| Formula | Case | Theory | Remark | Result |
|---|---|---|---|---|
| bare Ru(0001) surface | reaction [C5H14NSi]* + CoCp2 → C5H5* + [C5H14NSi]Co(C5H5)* (CoCp2 = bis(cyclopentadienyl)cobalt) at a full inhibitor layer of (dimethylamino)trimethylsilane (bound by SiMe3(NMe2) → SiC5H14N* + ½ H2; 1.9 per nm²), 1.57 nm² cell | optB88-vdW//r2SCAN+rVV10 | not checked against measurements; from a constrained structure, not a true saddle; its electronic state is in doubt | apparent activation energy relative to the separated reactants 3.22 eV; barrier height measured from the adsorbed state 3.97 eV |
| θ-TaN(0001) slab with a complete layer of NH sitting where the next N atoms would be | reaction N-H* + MoF6 → N-MoF5* + HF, 0.89 nm² cell | rev-vdW-DF2//r2SCAN+rVV10 | r2SCAN+rVV10 missed its lab check on barriers; its electronic state is in doubt | apparent activation energy relative to the separated reactants 0.18 eV |
| bare W(110) surface | reaction Hf(NMe2)4 → C8H23HfN4* + H* (by C-H scission; Hf(NMe2)4 = tetrakis(dimethylamido)hafnium) at a full inhibitor layer of 1-hexene (bound by BuCHCH2 → C6H11* + ½ H2; 3.4 per nm²), 1.48 nm² cell | r2SCAN+rVV10 | not checked against measurements; the inhibitors move aside, over an unknown barrier | apparent activation energy relative to the separated reactants 0.73 eV; barrier height measured from the adsorbed state 1.61 eV; transition-state destabilization by the inhibitor (positive if raised), inhibited minus uninhibited surface at their respective best sites 4.35 eV; reaction energy from the separated reactants to the adsorbed products -0.15 eV |
| a-SiO2 (4.1 OH/nm²) | reaction [C4H12NSi]* + RuCpEt(CO)2 → [C4H12NSi]Ru(C5H5)Et(CO)* + CO (RuCpEt(CO)2 = dicarbonyl(cyclopentadienyl)(ethyl)ruthenium) at a full inhibitor layer of bis(dimethylamino)dimethylsilane (bound by SiMe2(NMe2)2 + H* → SiC4H12N* + C2H7N; 2.1 per nm²), 1.45 nm² cell | rev-vdW-DF2//r2SCAN+rVV10 | not checked against measurements; from a constrained structure, not a true saddle; one patch of a glass that a learned potential made; the slab has a lower form | apparent activation energy relative to the separated reactants 1.84 eV; barrier height measured from the adsorbed state 2.56 eV |